## 2H-WSe2 (P63/mmc), Fe substituting for W, 1 in 8
PBEsol+DMFT results
long-time d-shell moment in the paramagnet (maximum over sites): 1.917 Bohr magnetons
largest instantaneous d-shell moment m_inst: 2.588 Bohr magnetons

## orthorhombic FeRh2Al8 (001) (#71), 10.7 Å film
PBEsol+DMFT results
remark: not the ground state
long-time d-shell moment in the paramagnet (maximum over sites): 0.621 Bohr magnetons
largest instantaneous d-shell moment m_inst: 1.819 Bohr magnetons
quasiparticle mass renormalisation: 1.452

## inverse Heusler Mn2CoGa (F-43m), Cr substituting for Mn (next to 4 Co and 4 Mn), 1 in 16
PBEsol+DMFT results
long-time d-shell moment in the paramagnet (maximum over sites): 2.616 Bohr magnetons
largest instantaneous d-shell moment m_inst: 3.002 Bohr magnetons

## RuCoNi2 (P-6m2)
PBEsol+DMFT results
long-time d-shell moment in the paramagnet (maximum over sites): 1.038 Bohr magnetons
largest instantaneous d-shell moment m_inst: 1.709 Bohr magnetons
quasiparticle mass renormalisation: 2.263

## Mn4RhCo3 (I4/mmm), (100) surface, 4.0 Å film
PBEsol+DMFT results
long-time d-shell moment in the paramagnet (maximum over sites): 3.977 Bohr magnetons
largest instantaneous d-shell moment m_inst: 4.051 Bohr magnetons

## Zn2SiO4-V (Imma), Mn substituting for Si, 1 in 4
PBEsol+DMFT results
long-time d-shell moment in the paramagnet (maximum over sites): 2.959 Bohr magnetons
largest instantaneous d-shell moment m_inst: 3.168 Bohr magnetons

## cubic NbIr3 (#221)
PBEsol+DMFT results
long-time d-shell moment in the paramagnet (maximum over sites): 0.000 Bohr magnetons
largest instantaneous d-shell moment m_inst: 1.691 Bohr magnetons

## orthorhombic ordered ScMnSi0.5Ge0.5 (#31)
PBEsol+DMFT results
remark: not the ground state
long-time d-shell moment in the paramagnet (maximum over sites): 3.094 Bohr magnetons
largest instantaneous d-shell moment m_inst: 3.360 Bohr magnetons

## Nb3W2Mo (P4/mmm)
PBEsol+DMFT results
long-time d-shell moment in the paramagnet (maximum over sites): 0.079 Bohr magnetons
largest instantaneous d-shell moment m_inst: 1.750 Bohr magnetons
quasiparticle mass renormalisation: 1.053

## trigonal Hf2Pd3In (#164)
PBEsol+DMFT results
long-time d-shell moment in the paramagnet (maximum over sites): 0.022 Bohr magnetons
largest instantaneous d-shell moment m_inst: 0.824 Bohr magnetons

## hexagonal Mn3Sn (P63/mmc), Li substituting for Sn, 1 in 6
PBEsol+DMFT results
remark: doubtful: the cell may not be fully relaxed
long-time d-shell moment in the paramagnet (maximum over sites): 3.429 Bohr magnetons
largest instantaneous d-shell moment m_inst: 3.600 Bohr magnetons

## tetragonal ScCoBN (100) (#129), 8.2 Å film
PBEsol+DMFT results
long-time d-shell moment in the paramagnet (maximum over sites): 0.312 Bohr magnetons
largest instantaneous d-shell moment m_inst: 1.460 Bohr magnetons
quasiparticle mass renormalisation: 1.307

## MnRuIrGa (R3m), neutral Mn vacancy, 32-atom cell
PBEsol+DMFT results
long-time d-shell moment in the paramagnet (maximum over sites): 3.179 Bohr magnetons
largest instantaneous d-shell moment m_inst: 3.430 Bohr magnetons

## FePt2Au (P4/mmm), (110) surface, 7.8 Å film
PBEsol+DMFT results
long-time d-shell moment in the paramagnet (maximum over sites): 2.921 Bohr magnetons
largest instantaneous d-shell moment m_inst: 3.061 Bohr magnetons

## infinite-layer CaCuO2, Hf incorporated on the Ca sublattice, 1 in 8
PBEsol+DMFT results
long-time d-shell moment in the paramagnet (maximum over sites): 0.094 Bohr magnetons
largest instantaneous d-shell moment m_inst: 0.666 Bohr magnetons

## tetragonal MnPd5Si (#123), neutral Mn-on-Si antisite, 28-atom cell
PBEsol+DMFT results
long-time d-shell moment in the paramagnet (maximum over sites): 4.120 Bohr magnetons
largest instantaneous d-shell moment m_inst: 4.199 Bohr magnetons

## trigonal SnNb2MoS8 (#156), neutral S vacancy (site 7 of 8), 36-atom cell
PBEsol+DMFT results
long-time d-shell moment in the paramagnet (maximum over sites): 0.461 Bohr magnetons
largest instantaneous d-shell moment m_inst: 1.820 Bohr magnetons

## cubic Ti4Ni2O (#227), Mn incorporated on the Ni sublattice, 1 in 8
PBEsol+DMFT results
long-time d-shell moment in the paramagnet (maximum over sites): 0.920 Bohr magnetons
largest instantaneous d-shell moment m_inst: 2.306 Bohr magnetons

## tetragonal TiAu2 (#139), Sc incorporated on the Ti sublattice, 1 in 9
PBEsol+DMFT results
long-time d-shell moment in the paramagnet (maximum over sites): 0.449 Bohr magnetons
largest instantaneous d-shell moment m_inst: 1.690 Bohr magnetons

## CoPtF6 (P-31c)
PBEsol+DMFT results
long-time d-shell moment in the paramagnet (maximum over sites): 2.897 Bohr magnetons
largest instantaneous d-shell moment m_inst: 2.917 Bohr magnetons

## orthorhombic NiCN2 (#63)
PBEsol+DMFT results
long-time d-shell moment in the paramagnet (maximum over sites): 1.707 Bohr magnetons
largest instantaneous d-shell moment m_inst: 1.794 Bohr magnetons

## Mg4Rh2Ag3 (P-3m1)
PBEsol+DMFT results
long-time d-shell moment in the paramagnet (maximum over sites): 0.028 Bohr magnetons
largest instantaneous d-shell moment m_inst: 0.936 Bohr magnetons
quasiparticle mass renormalisation: 1.047

## Ir2Rh (P-3m1), (0001) surface, 13.2 Å film
PBEsol+DMFT results
long-time d-shell moment in the paramagnet (maximum over sites): 0.107 Bohr magnetons
largest instantaneous d-shell moment m_inst: 1.286 Bohr magnetons
quasiparticle mass renormalisation: 1.062

## trigonal RbNiInCl6 (#149), neutral In self-interstitial, 27-atom cell
PBEsol+DMFT results
long-time d-shell moment in the paramagnet (maximum over sites): 1.906 Bohr magnetons
largest instantaneous d-shell moment m_inst: 1.934 Bohr magnetons